formula & case & functional & remark & atoms-in-molecules (AIM) charge on N with the core vacancy present and its charge counted [e] & increase in the adsorbate's Bader electron population with the core hole (an overestimate of the charge transfer) \\
\hline
(0001)-oriented β-Si$_3$N$_4$ with surface concentrations of 6.0 × 10¹⁴ NH$_2$/cm² and 6.0 × 10¹⁴ NH/cm² & N atom (in a molecule with no bond to the surface; bonded to N and C) of intact adsorbed benzotriazole, coverage = 0.67/nm2 & r2SCAN on r2SCAN+rVV10 geometries & less sure, as electrons probably drifted into a level that the hole pulls down & -0.72 & 0.11 \\